MoOCl3 on Cl-precovered Mo(110) (5.3 Cl/nm²), slab area 1.12 × 10⁻¹⁴ cm² per cell
functional: rev-vdW-DF2
remark: the layer rearranges into a higher form than its reference, and a lower one may exist; it may split as it lands
minimum Mo-Mo bond length between adsorbate and surface: 2.31 Å
shortest Cl–Mo bond length between adsorbate and surface: 2.47 Å
shortest O–Mo bond length between adsorbate and surface: 2.02 Å
longest Mo–Cl bond in the adsorbed species: 2.67 Å
intra-adsorbate Mo–O bond length: 1.98 Å

Mo(NH)Cl5 bound to the (001) face of β-Mo2N terminated by both molybdenum and nitrogen
functional: rev-vdW-DF2
remark: some starts fell apart, so it may be short-lived
minimum Mo-Mo bond length between adsorbate and surface: 3.27 Å
shortest Cl–Mo bond length between adsorbate and surface: 2.40 Å
shortest N–Mo bond length between adsorbate and surface: 1.99 Å
longest Mo–Cl bond in the adsorbed species: 2.68 Å
intra-adsorbate Mo–N bond length: 1.90 Å
intra-adsorbate N–H bond length: 1.03 Å